{"compound": "LiSmPd2P2", "space_group": "P-3m1", "method": "PET-OMat-S (machine-learned potential)", "compression modulus [GPa]": 110}
{"compound": "CdNi4Ga3", "space_group": "R-3m", "method": "r2SCAN", "cell volume per atom [Å³ per atom]": 12.7}
{"compound": "CdAg3", "space_group": "P6_3/mmc", "system": "-1.5% (0001) biaxial strain", "method": "r2SCAN", "cell volume per atom [Å³ per atom]": 17.7}
{"compound": "In2O3", "space_group": "C2/m", "system": "+3% (001) biaxial strain, out-of-plane dimension fixed", "method": "PBEsol", "strain energy [meV atom⁻¹]": 20.22, "⟨σ_∥⟩ (tension positive) [GPa]": 6.839}
{"compound": "LaAlSe3", "space_group": "Pm-3m", "method": "r2SCAN", "N(E) within ~0.2 eV of E_F [states/eV per atom]": 0.151}
{"compound": "Ag2Sb2MnSe6", "space_group": "C2/m", "method": "PBEsol", "cell volume per atom [Å³ per atom]": 22.7}
{"compound": "Sc2TaC2", "space_group": "C2/c", "system": "-2% (001) biaxial strain", "method": "r2SCAN+SOC", "cell volume per atom [Å³ per atom]": 14.1}
{"compound": "Mg2HgZnS4", "space_group": "I-42m", "system": "+0.75% shear strain between [100] and [001]", "method": "r2SCANh", "calculated smallest direct gap [eV]": 2.789}
{"compound": "lithium niobate-type ZnGeO3", "system": "-0.8% (11-20) biaxial strain", "method": "PBEsol", "median optical excitation energy [eV]": 9.010, "strain energy [meV atom⁻¹]": 1.573, "⟨σ_∥⟩ (tension positive) [GPa]": -3.105}
{"compound": "Ca2Ir3As4", "space_group": "P4mm", "system": "uniaxial ε_[001] = +1.5%, ε_⊥ = 0", "method": "r2SCAN", "remark": "doubtful", "N(E) within ~0.2 eV of E_F [states/eV per atom]": 0.370}
{"compound": "Mo2PtS6", "space_group": "P-3m1", "method": "RPA@r2SCAN", "formation energy per atom [eV/atom]": -0.60}
{"compound": "In3GaN3Sb", "space_group": "Amm2", "method": "HSE06", "N(E) within ~0.2 eV of E_F [states/eV per atom]": 0.087, "Hill shear modulus [GPa]": 37.46, "Young's modulus (Voigt–Reuss–Hill average) [GPa]": 99.03, "isotropic Poisson ratio (VRH)": 0.322, "longitudinal sound velocity v_l (polycrystalline) [km/s]": 4.686, "S-wave velocity of the polycrystalline material [km/s]": 2.403}
{"compound": "A15 W", "system": "under uniaxial strain of -1% in the [110] direction", "method": "GFN1-xTB (tight binding)", "strain energy [meV atom⁻¹]": 0.594, "uniaxial stress (+ tensile, − compressive) [GPa]": -1.067}
{"compound": "Zr5Si2C3", "space_group": "R-3m", "method": "r2SCAN", "single-crystal elastic constant C33 [GPa]": 298.9, "single-crystal elastic constant C44 [GPa]": 127.6, "isotropic Poisson ratio (VRH)": 0.227, "longitudinal sound velocity v_l (polycrystalline) [km/s]": 7.375, "S-wave velocity of the polycrystalline material [km/s]": 4.381, "Debye temperature Θ_D from the average sound velocity [K]": 577.7}
{"compound": "SbSe2", "space_group": "C2/m", "system": "on the lattice of AsSe2", "method": "rMS-RPBEl", "remark": "doubtful: the cell's symmetry or starting geometry may have kept it from a lower structure", "average electron effective mass [mₑ]": 0.25}
{"compound": "LaCo", "space_group": "P63/mmc", "system": "+0.5% biaxial strain in the (0001) plane", "method": "PBEsol+SOC", "N(E) within ~0.2 eV of E_F [states/eV per atom]": 0.697, "maximum atom-resolved spin moment [Bohr magnetons]": 0.701, "maximum on-site orbital magnetic moment (absolute value) [Bohr magnetons]": 0.027}
{"compound": "In2SbTe3", "space_group": "P-3m1", "method": "r2SCAN+rVV10", "ρ_calc [g/cm³]": 6.548, "⟨d_NN⟩ [Å]": 2.930, "lattice parameter a [Å]": 4.266, "unit-cell parameter c [Å]": 23.63, "mean In-site bond distance (CN = 6) [Å]": 3.017}
{"compound": "Ru2RhAgAl6", "space_group": "Amm2", "method": "PET-OMat-S (machine-learned potential)", "compression modulus [GPa]": 150}
{"compound": "V5CoSi2", "space_group": "P-4m2", "method": "LAK", "N(E) within ~0.2 eV of E_F [states/eV per atom]": 0.704}
{"compound": "Ag5Al3", "space_group": "P3m1", "method": "PET-OMat-S (machine-learned potential)", "formation energy per atom [eV/atom]": -0.03}
{"compound": "BaSc2B2O7", "space_group": "Cmcm", "method": "PBEsol", "average electron effective mass [mₑ]": 0.96}
{"compound": "C16H6N4O4", "space_group": "P2_1", "system": "under an applied pressure of 4.5 GPa", "method": "rVV10", "remark": "doubtful: the cell isn't fully relaxed", "calculated energy band gap [eV]": 1.06}
{"compound": "RhCo3Ni2Pt6", "space_group": "I4/mmm", "method": "r2SCAN", "remark": "doubtful", "single-crystal elastic constant C44 [GPa]": 126.1, "isotropic Poisson ratio (VRH)": 0.298, "longitudinal sound velocity v_l (polycrystalline) [km/s]": 4.845, "S-wave velocity of the polycrystalline material [km/s]": 2.600, "Debye temperature Θ_D from the average sound velocity [K]": 362.5}
{"compound": "Rb2AsGeH", "space_group": "P2_1/m", "method": "PBEsol", "wavenumber of the lowest-lying optical phonon at the Brillouin zone centre (negative if imaginary) [cm⁻¹]": 39.27}
{"compound": "In4N3P", "space_group": "Cm", "method": "HSE12s", "remark": "doubtful: it includes the strain energy of another functional's geometry", "relative energy E_rel (reference: Pm ordering) [meV atom⁻¹]": -4.162}
{"compound": "NiCu4", "space_group": "I4/mmm", "method": "EAM (force field)", "single-crystal elastic constant C44 [GPa]": 84.34, "isotropic Poisson ratio (VRH)": 0.312, "longitudinal sound velocity v_l (polycrystalline) [km/s]": 4.851, "S-wave velocity of the polycrystalline material [km/s]": 2.538, "Debye temperature Θ_D from the average sound velocity [K]": 372.8}
{"compound": "V3Te2Se2", "space_group": "C2/m", "system": "ferromagnetic configuration", "method": "r2SCAN", "remark": "doubtful: it relaxed to a cell whose proportions differ from the given one's by over 8%", "calculated energy band gap [eV]": 0.00}
{"compound": "TlAsP2S6", "space_group": "P2_1", "method": "r2SCAN", "calculated energy band gap [eV]": 1.97}
{"compound": "CaSbO3", "space_group": "R-3", "method": "PBEsol", "strong-absorption onset (α = 10 μm⁻¹) [eV]": 2.025, "power reflection coefficient at 589 nm [%]": 30.85, "refractive index at a wavelength of 589 nm": 3.323, "absorption index k at 589 nm": 0.731, "refractive index at a wavelength of 193 nm": 2.084, "absorption index k at 193 nm": 1.080}
{"compound": "Co2Ni12CuAg", "space_group": "Cmmm", "method": "PBEsol", "N(E) within ~0.4 eV of E_F [states/eV per atom]": 1.382, "spin polarisation near the Fermi level [%]": -64.26, "maximum atom-resolved spin moment [Bohr magnetons]": 1.740}
{"compound": "RbCsSc2S4", "space_group": "P-6m2", "method": "PET-MAD-S 1.6+D3(BJ) (machine-learned potential)", "Hill shear modulus [GPa]": 32.80, "Young's modulus (Voigt–Reuss–Hill average) [GPa]": 81.42, "single-crystal elastic constant C11 [GPa]": 95.67, "single-crystal elastic constant C12 [GPa]": 31.33, "single-crystal elastic constant C13 [GPa]": 27.28, "single-crystal elastic constant C33 [GPa]": 109.5}
{"compound": "CaReF6", "space_group": "R-3", "system": "uniaxial ε_[0001] = -2.4%, ε_⊥ = 0", "method": "HSE06", "strong-absorption onset (α = 10 μm⁻¹) [eV]": 8.173, "power reflection coefficient at 589 nm [%]": 3.219, "refractive index at a wavelength of 589 nm": 1.437, "absorption index k at 589 nm": 0.000, "refractive index at a wavelength of 193 nm": 1.556, "absorption index k at 193 nm": 0.022}